First-principles data

compound & symmetry & case & measured & method & remark & result \\
\hline
Ag$_{8}$Cd$_{15}$Al$_{8}$IrO$_{32}$ & I$\bar{4}$, no. 82 & - & - & DFT-r2SCAN & - & ΔE$_{f}$ -1.56 eV per atom \\
La$_{2}$PtO$_{4}$ & Cmce, no. 64 & - & - & DFT-r2SCAN & - & bulk modulus B 142 GPa \\
InAl$_{31}$N$_{32}$(110) & P$\bar{4}$3m, no. 215 & - & - & DFT-r2SCAN & - & surface energy per unit area 2.45 J m-2 \\
Ho5V2O12 & C2/m & - & - & r²SCAN+rVV10 & 4f levels left out & theoretical band gap 0.84 eV \\
Li3VO4 & Pmn21 & - & - & DFT-r2SCAN & - & ΔE$_{f}$ -2.55 eV per atom \\
Hg$_{8}$Zn$_{3}$MoTe$_{12}$(011) & P1, no. 1 & - & - & r²SCAN+rVV10 & - & surface energy per unit area 0.30 J m-2 \\
Mg$_{6}$Pt$_{5}$Cu & P2/m, no. 10 & - & - & DFT-r2SCAN & - & ρ 10.63 g/cm^3; energy relative to competing phases 16 meV per atom; atomisation energy per atom 4.33 eV per atom; density of states at the Fermi level 0.22 per eV per atom \\
Na$_{2}$SrSnSe$_{4}$ & I$\bar{4}$2m, no. 121 & - & - & HSE06+D3 & - & atomic volume 27.0 Å³ per atom \\
SrLa$_{2}$Co$_{3}$O$_{9}$ & P$\bar{1}$, no. 2 & - & - & DFT-r2SCAN & - & atomic volume 11.3 Å³ per atom \\
Y$_{2}$ScN$_{3}$ & P$\bar{3}$m1, no. 164 & H in an interstitial position & - & a hydrogen-like model (on r²SCAN's band mass) & a hydrogen-like estimate & donor ionization energy 0.00 eV; deepest defect level measured from the nearest band edge 0.00 eV \\
In$_{2}$SnTe & P$\bar{4}$m2, no. 115 & - & - & DFT-HSE06 & - & theoretical minimum direct energy gap 0.14 eV; theoretical energy gap including spin-orbit interaction 0.00 eV \\
Ba$_{15}$CdO$_{4}$F$_{24}$ & Cm, no. 8 & - & - & PBE0 & - & net magnetization 0.00 μB/atom \\
NaSr6Nb(BO3)6 & R-3 & - & - & DFT-r2SCAN & - & ΔE$_{f}$ -2.96 eV per atom \\
1T-titanium disulfide & - & - & optical gap = 0.7 eV (C6, 298 K, Ti1+xS2, x near 0) & r²SCAN+rVV10 & - & theoretical band gap 0.14 eV \\
Ag$_{2}$OsBr$_{6}$ & R$\bar{3}$, no. 148 & - & - & r²SCAN+rVV10 & - & ΔE$_{f}$ -0.31 eV per atom \\
MgHg$_{2}$Te$_{3}$(010) & Cc, no. 9 & - & - & HSE06, as a correction to r²SCAN+rVV10 & - & IP (HSE06) 5.57 eV; electron affinity χ of the lowest-energy surface calculated with HSE06 4.38 eV \\
MnSi35C36 & P3m1 & - & - & DFT-r2SCAN & - & theoretical band gap 0.00 eV \\
SnSi$_{2}$O$_{6}$ & C2/c, no. 15 & - & - & r²SCAN+rVV10, averaged at 300 K & - & mean hole effective mass m$_{h}$* 4.44 m0 \\
AgO$_{2}$ & P4$_{2}$/mnm, no. 136 & - & - & DFT-r2SCAN & - & atomic volume 11.6 Å³ per atom \\
Tc$_{5}$Si$_{3}$(111) & I4/mcm, no. 140 & - & - & DFT-PBEsol & - & surface energy per unit area 2.56 J m-2 \\
GeTa$_{3}$Te$_{6}$ & Pnma, no. 62 & - & - & r²SCAN+rVV10 & - & net magnetization 0.00 μB/atom \\
Pr$_{2}$Zr$_{3}$O$_{8}$Cl$_{2}$ & Pbcn, no. 60 & - & - & DFT-r2SCAN & - & shear modulus 40 GPa; E-modulus 100 GPa \\
PbMg$_{7}$Zn$_{24}$O$_{32}$ & P1, no. 1 & - & - & r²SCANh & - & theoretical band gap 2.11 eV \\
Pt6ZnIn & Fm-3m & - & - & DFT-r2SCAN & - & bulk modulus B 226 GPa \\